Computed values

boron–platinum neutral-atom pair in isolation, lowest potential curve found, separated-atom asymptote set to zero / scalar-relativistic Hartree-Fock (remark: not checked against measurements; lacks spin-orbit coupling, which matters here) / interatomic potential at 0.8 Å: 118.6 eV / interatomic potential at 0.9 Å: 68.13 eV / interatomic potential at 1 Å: 38.70 eV / interatomic potential at 1.1 Å: 21.37 eV / interatomic potential at 1.2 Å: 11.01 eV / interatomic potential at 1.3 Å: 4.810 eV
Pca2₁ Hf0.5Zr0.5O2, (101) thin film under -2% epitaxial strain, equal biaxial, one Hf16Zr16O64 SQS supercell, single-domain, Cartesian 1 along the longest lattice vector of the polar cell, 3 along +P with fluorite as the zero of polarization / DFT (r2SCAN) (remark: not checked against measurements) / elastic constant C11: 414 GPa / elastic constant C22: 396 GPa / elastic constant C33: 398 GPa / elastic constant C23: 137 GPa / elastic constant C13: 124 GPa / elastic constant C12: 174 GPa
the gas-phase reaction cymene → cyclo[C(C(CH2)(CH3))CHCHC(CH3)CHCH] + H2, cymene: p-cymene / rev-vdW-DF2//PBE0-D3(BJ) (remark: not checked against measurements) / ΔH_rxn at 298 K: 101.7 kJ mol⁻¹
Al substituting for In, with extra H, close to the interface of amorphous Al2O3 with bixbyite-type In2O3(001), 6.6 Å from interface 1, on the bixbyite In2O3 side / DFT (r2SCAN) (remark: one site in one model; not checked against measurements) / binding energy (positive if bound) relative to interstitial H 7.3 Å into the bixbyite In2O3 (Fermi level at the VBM of bixbyite In2O3): -0.14 eV / binding energy (positive if bound) relative to interstitial H 7.3 Å into the bixbyite In2O3 (Fermi level at mid-gap of bixbyite In2O3): 0.18 eV / binding energy (positive if bound) relative to interstitial H 7.3 Å into the bixbyite In2O3 (Fermi level at the CBM of bixbyite In2O3): 0.18 eV
clean Cu(111), tetrakis(dimethylamido)hafnium adsorbed on a full inhibitor layer of HCOOH (bound by HCOOH → CHO2* + ½ H2; 6.7 per nm²), supercell area of 1.48 nm² / r²SCAN+rVV10 (remark: not checked against measurements) / energy of molecular adsorption, with negative values meaning bound: -0.90 eV
Pt(111) with 3.7 F/nm² on the terrace, etch step *PtF + *F → PtF2(g) (the Pt is an adatom, and takes F from the terrace), cell area 1.07 nm² / transition-state theory on r²SCAN+rVV10 (remark: not checked against measurements; a higher saddle may lie on the way; its electronic state is in doubt; the products lie above the transition state) / decimal logarithm of the rate constant for surmounting the barrier (s⁻¹) at T = 25 °C: 7.1 / decimal logarithm of the rate constant for surmounting the barrier (s⁻¹) at T = 250 °C: 9.2 / decimal logarithm of the rate constant for surmounting the barrier (s⁻¹) at T = 600 °C: 10.4
bare (0001) face of beta-Si3N4, surface Si atom (bonded to 3 N, and to N of the adsorbate; 0.2 Å below the adsorbate-free surface's top heavy atom; one of 2 alike) beside the adsorbed product of the step Hf(NEtMe)4 → Hf(NEtMe)3* + NEtMe*, θ = 0.67 nm⁻² / r²SCAN+rVV10 (remark: the surface is metastable, as it has a lower form; the product may have lower forms) / smallest bond length d(Si–N): 1.63 Å / longest Si–N bond: 1.80 Å / Si(surface)-N(adsorbate) bond distance: 1.96 Å
amorphous Al2O3 with 7.2 OH per nm², C atom (bonded to 3 H and C; one of 3 alike) of intact adsorbed tBuOH, coverage 0.90 per nm² / r²SCAN ΔSCF on r²SCAN+rVV10 geometries (remark: not checked against measurements; one small patch, and a learned potential made the glass; the surface is metastable, as it has a lower form) / core-level C 1s binding-energy shift (relative to C bonded to 3 H and C in gaseous tBuOH): 0.36 eV / initial-state part of the C 1s shift (relative to C bonded to 3 H and C in gaseous tBuOH): 1.23 eV / final-state (screening) part of the C 1s shift (relative to C bonded to 3 H and C in gaseous tBuOH): -0.87 eV
Pca2₁ Hf0.5Zr0.5O2 with 6.25% La on cation sites, compensated by vacancies on 1.56% of O sites, ε_xx = ε_yy = +3% referred to the polar phase's (001) plane, this phase's own lowest-energy orientation, one SQS realization, Hf15Zr15La2O63 / r²SCAN+rVV10 / mean Bader charge on La atoms: 2.15 e / mean Bader charge on Hf atoms: 2.73 e / mean Bader charge on Zr atoms: 2.68 e / mean Bader charge on O atoms: -1.36 e
Ti_ad on Si-terminated TiSi(110) (FeB prototype), lowest-energy displacement pattern found for the top atoms in the termination's own unit cell / DFT (PBEsol) (remark: not checked against measurements; its lowest form is Ti on Si's site plus Si adatom; uses lower magnetic states in which it wasn't relaxed; this form of the face wouldn't be stable in equilibrium) / effective formation energy (stoichiometric bulk reference, 300 °C): 1.02 eV
krypton–rhodium neutral-atom pair in isolation, lowest potential curve found, separated-atom asymptote set to zero / scalar-relativistic r²SCAN (remark: not checked against measurements) / interatomic potential at 0.7 Å: 787.1 eV / interatomic potential at 0.8 Å: 487.9 eV / interatomic potential at 0.9 Å: 302.9 eV / interatomic potential at 1 Å: 187.6 eV / interatomic potential at 1.1 Å: 117.7 eV / interatomic potential at 1.2 Å: 74.80 eV
polar orthorhombic (Pca21) Hf0.5Zr0.5O2 with Ti on 6.25% of the cation sites, ε = -3% (biaxial), (001) film, Hf15Zr15Ti2O64 SQS supercell, uniform P reversal, spacer and polar layers trading places / HSE06 on r²SCAN+rVV10 geometries (remark: not checked against measurements) / ΔE_sw (switching barrier): 66.2 meV per formula unit
monoclinic HfO2, Ru substituting for Hf, spin-polarized, total moment 2 μB at charge state 0 and 1 μB at charge state -1 / hybrid DFT (HSE06) (remark: the host also self-traps holes; such values missed their lab check) / free-to-bound emission linewidth at 0 K (hole capture in charge state -1): 0.51 eV
one bismuth atom on free-standing monolayer 1H-WS2 with one tungsten vacancy / rev-vdW-DF2 on r²SCAN+rVV10 geometries (remark: not checked against measurements; leaving the opening costs more) / trans-sheet penetration energy barrier measured from the deepest adsorption or binding site: 2.05 eV
Pca2₁ ZrO2 with 3.12% Sr on cation sites, compensated by vacancies on 1.56% of O sites, ε = +3% (biaxial), (001) film, Zr31SrO63 SQS supercell, uniform P reversal, oxygen moving across the cation planes via a Pbcm structure / HSE06 on r²SCAN+rVV10 geometries (remark: not checked against measurements) / ΔE_sw (switching barrier): 187.3 meV per formula unit
W (space group Im-3m), under a constant hydrostatic pressure of 4 GPa, in tension along [100], other stresses relaxed, stress and strain counted from the hydrostatic state / DFT (r2SCAN) / strain perpendicular to both the pulling direction and [010] at 15% axial extension: -4.4 % / strain perpendicular to both the pulling direction and [010] at 17.5% axial extension: -5.4 % / strain perpendicular to both the pulling direction and [010] at 20% axial extension: -6.4 %